## Ni6InO8 [Fm-3m]
MACE-MPA-0 (machine-learned potential) results
G_VRH: 23.98 GPa
VRH Young's modulus: 65.82 GPa
c11: 120.7 GPa
c12: 68.74 GPa
c44: 22.73 GPa
ν_VRH: 0.372

## Ti2Ni6B [Fm-3m]
MACE-MPA-0 (machine-learned potential) results
isotropic aggregate VP: 5.465 km s⁻¹
aggregate shear-wave velocity VS: 1.935 km s⁻¹
θD^el: 292.0 K

## Mg2Y2Rh4SnSi3 [P-1], P-1 order with 42% unlike pairs
PBEsol results
volume per atom: 17.2 Å^3/atom

## Pb2CdZnSe4 [Pm]
rMS-RPBEl results
effective mass of electrons: 0.54 mₑ

## In3AsS3 [Cm]
evGW0@r2SCAN results
computed minimum direct band gap: 1.579 eV
median optical transition energy: 6.005 eV

## MoPtCo [Cmmm]
r²SCAN results
electronic DOS in a window of about ±0.2 eV centered on the Fermi energy: 1.047 states/eV per atom

## AgGe [P6/mmm]
PBEsol results
ΔHf: 0.33 eV/atom

## Y6WSe12 [R-3]
r2SCAN+rVV10 results
remark: doubtful: it includes the strain energy of another functional's geometry
ΔHf: -1.68 eV/atom

## Cr2Rh3 [I4/mmm]
PBEsol results
electronic DOS in a window of about ±0.2 eV centered on the Fermi energy: 0.974 states/eV per atom

## CrPt2In [P4/mmm]
HSE06 results
remark: doubtful: the run may have ended in a false, metastable or unconverged electronic or spin state
highest spin moment of any atom: 3.787 Bohr magnetons

## SnReTe4 [C2/m]
LDA results
electronic DOS in a window of about ±0.2 eV centered on the Fermi energy: 0.841 states/eV per atom
degree of spin polarisation around EF: -4.10 %
highest spin moment of any atom: 0.448 Bohr magnetons

## HfNb2Cu [P4/mmm], on the lattice of HfZr2Cu
HSE06 results
electronic DOS in a window of about ±0.2 eV centered on the Fermi energy: 0.679 states/eV per atom
average band velocity magnitude at EF: 4.612 10⁵ m/s